Calculated properties

## Ba2As (Fm-3m, no. 225)
r²SCAN+SOC results
N(E) within ~0.2 eV of EF: 0.614 states/eV per atom
average vF: 4.102 10⁵ m/s